formula; space group; case; method; remark; result; measured
ordered CdSe0.5Te0.5; I-42d, tetragonal; P = 0.5 GPa; DFT-r2SCAN; without LO-TO splitting; highest-frequency Γ mode without LO–TO splitting 182 cm-1; -
Sr2IrH5; I4mm, tetragonal; uniaxial strain ε = +1.2% along [001]; DFT-HSE06; -; "computed minimum direct energy gap 1.274 eV; energy difference ΔE with respect to the unstrained lattice 0.539 meV per atom; uniaxial stress (tension positive) 1.034 GPa"; -
MoPd3Zn2; P4/mmm, tetragonal; -; optB86b-vdW; -; density of states within about 0.2 eV of the Fermi energy 0.504 states/eV per atom; -
Sn3MgSe2Te2; R3m, rhombohedral; -; DFT-r2SCAN; -; ΔH_f -0.5 eV/atom; -
SrCa2N2; P-3m1; -; r²SCAN+SOC; -; CBM effective mass 0.28 mₑ; -
orthorhombic copper germanium selenide; -; -0.5% equibiaxial strain in (010); HSE12s; doubtful; computed band gap 0.3 eV; unstrained Cu2GeSe3 (Imm2): band gap = 0.8 eV
SiF4; I-43m; at 6 GPa; PBEsol+D3(BJ); -; lowest zone-centre optic mode frequency (negative when imaginary) 209.1 cm-1; -
InGa2Al3P6; P3m1, trigonal; -; PET-OMat-S (machine-learned potential); without LO-TO splitting; highest-frequency Γ mode without LO–TO splitting 450 cm-1; -
MgTiPdIn; P4mm, tetragonal; -; DFT-PBEsol; -; "elastic stiffness coefficient c33 100.7 GPa; elastic stiffness coefficient c44 50.37 GPa; ħω_p (directional average) 3.855 eV; Drude plasma frequency for light polarized in the basal plane 3.537 eV; c-axis Drude plasma frequency 4.423 eV; direction-averaged ρλ 13.76 10⁻¹⁶ Ω m²"; -
TiZrCrRu; P4mm, tetragonal; -; LAK; -; "density of states within about 0.2 eV of the Fermi energy 0.735 states/eV per atom; average band velocity magnitude at E_F 3.132 10⁵ m/s; spin polarization P close to the Fermi level -73.57 %; highest spin moment of any atom 2.453 μB"; -
CdMgSSe; Cm, monoclinic; -; TM; doubtful; harmonic mean of the directional hole effective masses 0.582 mₑ; -
CsZnSb; P-6m2, hexagonal; -; DFT-PBEsol; -; "elastic stiffness coefficient c13 7.13 GPa; elastic stiffness coefficient c33 39.06 GPa; elastic stiffness coefficient c44 11.24 GPa; Poisson's ratio (Hill) 0.232; longitudinal acoustic velocity (polycrystalline average) 3.154 km s⁻¹; S-wave velocity of the polycrystalline material 1.862 km s⁻¹"; -
RhGa2; I4/mcm, tetragonal; -; DFT-PBEsol; -; ΔH_f -0.5 eV/atom; -
PdCuSbO; P4/nmm, tetragonal; fixed PdCuAsO cell; r²SCAN+SOC; -; density of states within about 0.2 eV of the Fermi energy 0.408 states/eV per atom; -
WMo3SSe7; P3m1, trigonal; -; r²SCAN+D3(BJ); -; ΔH_f -0.8 eV/atom; -
CoCuAl2; Imm2, orthorhombic; -; DFT-HSE06; -; "S-wave velocity of the polycrystalline material 3.083 km s⁻¹; Debye temperature (elastic) 447.1 K"; -
HgO; P63mc; -; DFT-r2SCAN; without LO-TO splitting; highest-frequency Γ mode without LO–TO splitting 281 cm-1; -
YbHgSn; P63mc, hexagonal; -; DFT-HSE06; -; V/N 26 Å³/atom; -
Mn3CdN; Pm-3m, cubic; fixed Mn3ZnN cell; DFT-r2SCAN; -; "density of states within about 0.2 eV of the Fermi energy 0.354 states/eV per atom; spin polarization P close to the Fermi level -59.01 %; highest spin moment of any atom 3.220 μB"; -
Cs2SrOsO6; Fm-3m, cubic; fixed Rb2SrOsO6 cell; MN15-L; -; computed band gap 1.4 eV; -
TiTa2Si2C5; P3m1, trigonal; -; r²SCAN+SOC; -; density of states within about 0.2 eV of the Fermi energy 0.325 states/eV per atom; -
Al3Ga2PAs4; Imm2; at 1 GPa; DFT-PBEsol; -; lowest zone-centre optic mode frequency (negative when imaginary) 64.95 cm-1; -
HfSnS4; C2/c, monoclinic; -; DFT-HSE06; -; computed minimum direct energy gap 1.717 eV; -
SrGe2Te3; P-3m1, trigonal; -; MS-B86bl; -; ΔH_f -0.6 eV/atom; -
K2LiF3; C2/c, monoclinic; -; PBEsol+D3(BJ); -; maximum zone-centre vibrational frequency of the computational cell 401.2 cm-1; -
AsTeF; P63mc, hexagonal; -; DFT-r2SCAN; without LO-TO splitting; highest-frequency Γ mode without LO–TO splitting 293 cm-1; -
TaMn4Ru; F-43m, cubic; -1% equibiaxial strain in (111); DFT-PBEsol; -; "density of states within about 0.2 eV of the Fermi energy 0.937 states/eV per atom; energy difference ΔE with respect to the unstrained lattice 4.057 meV per atom; half-trace of the in-plane stress tensor (compression negative) -5.518 GPa"; -
Ag2CdSiS4; I-42m, tetragonal; -; DFT-PBEsol; -; "elastic stiffness coefficient c33 85.64 GPa; elastic stiffness coefficient c44 23.31 GPa; Poisson's ratio (Hill) 0.378; longitudinal acoustic velocity (polycrystalline average) 4.474 km s⁻¹; S-wave velocity of the polycrystalline material 1.981 km s⁻¹; Debye temperature (elastic) 239.2 K"; -
GeSi2; P-3m1, trigonal; -; GFN1-xTB (tight binding); -; V/N 23 Å³/atom; -
Ca2AuCuP2; P-6m2, hexagonal; under biaxial strain of +1% in the (10-10) plane, other dimensions fixed; DFT-r2SCAN; -; "average nearest-neighbor distance ⟨d_NN⟩ 2.633 angstrom; d_min(P–first shell) 2.397 angstrom; distance from P to its farthest first-shell neighbor 2.414 angstrom"; -
ZrCo2Zn; Fm-3m, cubic; -; DFT-r2SCAN; -; ΔH_f -0.2 eV/atom; -
TaPO5; P4/nmm, tetragonal; -; HSE06+BSE; -; "binding energy E_bind of the lowest momentum-direct exciton 1.299 eV; lowest dipole-allowed exciton energy 5.154 eV; refractive index at λ = 589 nm from the Bethe–Salpeter equation 2.080"; -